B2GP-PLYP-D3(BJ)//ωB97X-D3(BJ) gives the reaction MoHCl2(g) + e⁻ → MoCl2⁻(g) + H(g) (remark: not checked against measurements) a minimum energy thermochemically required for the reaction at 0 K of 0.05 eV. CCSD(T)//ωB97X-D3(BJ) gives the dissociative (e,2e) reaction of gas-phase GeH(NH2)3 leading to neutral Ge(NH2)3 and the H⁺ ion (remark: not checked against measurements) a minimum energy thermochemically required for the reaction at 0 K of 17.11 eV. CCSD(T)//ωB97X-D3(BJ) gives the gas-phase dissociative ionization e⁻ + CF3CH=CHF → CF3CCHF⁺ (rearranged) + H + 2 e⁻ (parent molecule: (E)-1,3,3,3-tetrafluoropropene) a minimum energy thermochemically required for the reaction at 0 K of 12.88 eV. B2GP-PLYP-D3(BJ)//ωB97X-D3(BJ) predicts that the gas-phase dissociative electron attachment e⁻ + GaCl3(NH3) → GaCl2(NH3)⁻ (as loosely held pieces) + Cl (remark: not checked against measurements) has a minimum energy thermochemically required for the reaction at 0 K of 2.13 eV. B2GP-PLYP-D3(BJ)//ωB97X-D3(BJ) gives electron-impact ion-pair formation from gas-phase SiCl(NH2)3 giving Si(NH2)3⁺ and Cl⁻ (remark: not checked against measurements) a minimum energy thermochemically required for the reaction at 0 K of 6.84 eV. CCSD(T)//ωB97X-D3(BJ) predicts that the gas-phase dissociative ionization e⁻ + B(O)Me → BMe + O⁺ + 2 e⁻ (remark: not checked against measurements) has a minimum energy thermochemically required for the reaction at 0 K of 22.64 eV. PBE0-D3(BJ)//ωB97X-D3(BJ) gives the dissociative attachment process e + ZnCl(OSiH3) → Cl⁻ + Zn(OSiH3) in the gas phase (remark: not checked against measurements) a minimum energy thermochemically required for the reaction at 0 K of 0.88 eV. r²SCAN-D4//ωB97X-D3(BJ) gives the gas-phase dissociative ionization e⁻ + Si(CH2SiMe3)F3 → SiF3⁺ + CH2SiMe3 + 2 e⁻ (remark: not checked against measurements) a minimum energy thermochemically required for the reaction at 0 K of 13.36 eV. PBE0-D3(BJ)//ωB97X-D3(BJ) gives the gas-phase dissociative electron attachment e⁻ + GeCl3(OiPr) → GeCl2(OiPr)⁻ + Cl (remark: not checked against measurements) a minimum energy thermochemically required for the reaction at 0 K of 0.39 eV. B2GP-PLYP-D3(BJ)//ωB97X-D3(BJ) predicts that the gas-phase ion-pair formation e⁻ + IrCp(C2H4)(CO) → IrCp(CO)⁻ + C2H4⁺ + e⁻ (remark: not checked against measurements) has a minimum energy thermochemically required for the reaction at 0 K of 11.35 eV. r²SCAN-D4//ωB97X-D3(BJ) predicts that the gas-phase electron-impact dissociative ionization e + NbCl4 → NbCl3⁺ + Cl + 2e (remark: not checked against measurements) has a minimum energy thermochemically required for the reaction at 0 K of 12.11 eV. PBE0-D3(BJ)//ωB97X-D3(BJ) predicts that the gas-phase dissociative electron attachment e⁻ + Zr(SiH3)(OMe)3 → Zr(SiH3)(OMe)2⁻ + OCH3 (remark: not checked against measurements; a ground state's spin is unsure) has a minimum energy thermochemically required for the reaction at 0 K of 4.24 eV. PBE0-D3(BJ)//ωB97X-D3(BJ) gives the gas-phase dissociative ionization e⁻ + HfCpMe3 → HfCpMe2 + CH3⁺ + 2 e⁻ (remark: not checked against measurements) a minimum energy thermochemically required for the reaction at 0 K of 13.27 eV. PBE0-D3(BJ)//ωB97X-D3(BJ) gives the gas-phase dissociative ionization e⁻ + AlH3(SMe2) → AlH3⁺ + Me2S + 2 e⁻ (remark: not checked against measurements) a minimum energy thermochemically required for the reaction at 0 K of 11.19 eV. CCSD(T)//ωB97X-D3(BJ) gives the reaction GeFCl3(g) + e⁻ → GeFCl2⁻(g) + Cl(g) (remark: not checked against measurements) a minimum energy thermochemically required for the reaction at 0 K of 0.09 eV. ωB97M-V//ωB97X-D3(BJ) predicts that the gas-phase electron-impact dissociative ionization e + W(C2H4)(CO)5 → W(C2H4)(CO)4⁺ + CO + 2e (remark: not checked against measurements; far from the other functionals) has a minimum energy thermochemically required for the reaction at 0 K of 9.07 eV. PBE0-D3(BJ)//ωB97X-D3(BJ) gives the gas-phase electron-impact dissociative ionization e + AlBrI → AlI⁺ + Br + 2e (remark: not checked against measurements) a minimum energy thermochemically required for the reaction at 0 K of 11.19 eV. ωB97M-V//ωB97X-D3(BJ) gives the gas-phase ion-pair formation e⁻ + Ge(OMe) → Ge⁻ + OCH3⁺ (rearranged) + e⁻ (remark: not checked against measurements) a minimum energy thermochemically required for the reaction at 0 K of 9.64 eV. PBE0-D3(BJ)//ωB97X-D3(BJ) predicts that the gas-phase dissociative ionization e⁻ + SiMe(SH) → SiMe⁺ + SH + 2 e⁻ (remark: not checked against measurements) has a minimum energy thermochemically required for the reaction at 0 K of 10.87 eV. PBE0-D3(BJ)//ωB97X-D3(BJ) predicts that the gas-phase ion-pair formation e⁻ + AuMe(CNMe) → AuMe⁺ + CNMe⁻ (as loosely held pieces) + e⁻ (CNMe: methyl isocyanide) (remark: not checked against measurements) has a minimum energy thermochemically required for the reaction at 0 K of 11.58 eV. CCSD(T)//ωB97X-D3(BJ) predicts that the dissociative (e,2e) reaction of gas-phase BFBr2 leading to neutral BBr2 and the F⁺ ion (remark: not checked against measurements) has a minimum energy thermochemically required for the reaction at 0 K of 24.33 eV. ωB97M-V//ωB97X-D3(BJ) predicts that the gas-phase ion-pair formation e⁻ + ZnEt(OtBu) → ZnEt⁻ + OtBu⁺ (rearranged) + e⁻ (remark: not checked against measurements) has a minimum energy thermochemically required for the reaction at 0 K of 8.83 eV. r²SCAN-D4//ωB97X-D3(BJ) gives the gas-phase dissociative ionization e⁻ + InF3(thf) → InF3 + THF⁺ + 2 e⁻ (thf: tetrahydrofuran) (remark: not checked against measurements) a minimum energy thermochemically required for the reaction at 0 K of 10.25 eV. B2GP-PLYP-D3(BJ)//ωB97X-D3(BJ) gives the gas-phase dissociative electron attachment e⁻ + Mo(NtBu)Me2 → Mo(NtBu)Me + CH3⁻ (remark: not checked against measurements) a minimum energy thermochemically required for the reaction at 0 K of 2.72 eV. r²SCAN-D4//ωB97X-D3(BJ) gives the gas-phase dissociative ionization e⁻ + AlMe2(OMe) → AlMe2 + OCH3⁺ (rearranged) + 2 e⁻ (remark: not checked against measurements) a minimum energy thermochemically required for the reaction at 0 K of 12.16 eV. PBE0-D3(BJ)//ωB97X-D3(BJ) gives electron-impact fragmentation of free [InCl3]2 into the InCl3⁺ cation and the InCl3⁻ anion (remark: not checked against measurements) a minimum energy thermochemically required for the reaction at 0 K of 9.66 eV. B2GP-PLYP-D3(BJ)//ωB97X-D3(BJ) predicts that the gas-phase dissociative electron attachment e⁻ + CF2=CFCH=CH2 → CH2CCFCF2⁻ + H (parent molecule: 1,1,2-trifluoro-1,3-butadiene) (remark: not checked against measurements) has a minimum energy thermochemically required for the reaction at 0 K of 3.02 eV. B2GP-PLYP-D3(BJ)//ωB97X-D3(BJ) gives the gas-phase dissociative ionization e⁻ + OsMe3 → OsMe2⁺ + CH3 + 2 e⁻ (remark: not checked against measurements) a minimum energy thermochemically required for the reaction at 0 K of 10.13 eV. PBE0-D3(BJ)//ωB97X-D3(BJ) gives the gas-phase dissociative electron attachment e⁻ + WO(NMe2) → WO + NMe2⁻ (remark: not checked against measurements; a ground state's spin is unsure) a minimum energy thermochemically required for the reaction at 0 K of 3.31 eV. r²SCAN-D4//ωB97X-D3(BJ) predicts that the gas-phase dissociative ionization e⁻ + SnMe(NH2)2 → Sn(NH2)2 + CH3⁺ + 2 e⁻ (remark: not checked against measurements) has a minimum energy thermochemically required for the reaction at 0 K of 10.97 eV. CCSD(T)//ωB97X-D3(BJ) predicts that the gas-phase dissociative electron attachment e⁻ + GeHMeCl → GeMeCl⁻ + H (remark: not checked against measurements) has a minimum energy thermochemically required for the reaction at 0 K of 0.83 eV. r²SCAN-D4//ωB97X-D3(BJ) gives the gas-phase dissociative ionization e⁻ + Ni(OH)(acac) → Ni(OH) + acac⁺ (rearranged) + 2 e⁻ (acac: acetylacetonato) (remark: not checked against measurements) a minimum energy thermochemically required for the reaction at 0 K of 12.82 eV.